Calculated properties

- FrOsF6 in R-3m: DFT-r2SCAN mean atoms-in-molecules (AIM) basin volume for Fr 40.4 Å^3, mean atoms-in-molecules (AIM) basin volume for Os 10.5 Å^3, mean atoms-in-molecules (AIM) basin volume for F 17.2 Å^3
- Ta2Ru6C in Fm-3m: DFT-r2SCAN electric field gradient V_zz at Ta 0.00 ×10²¹ V/m², electric field gradient V_zz at Ru -4.01 ×10²¹ V/m², EFG asymmetry parameter η at the Ru site 0.00, Ru quadrupolar coupling magnitude 44.6 MHz, maximum ruthenium nuclear quadrupole resonance (NQR) frequency 13.4 MHz, electric field gradient V_zz at C 0.00 ×10²¹ V/m²
- Sr4Mg3Rh2 in C2/m: DFT-r2SCAN Sr 4d projected DOS at the Fermi level (states/eV per Sr atom) 0.73, Rh 4d projected DOS at the Fermi level (states/eV per Rh atom) 0.37
- Cd2PAt in I-42d: r2SCAN+rVV10 ΔE_f -0.28 eV atom⁻¹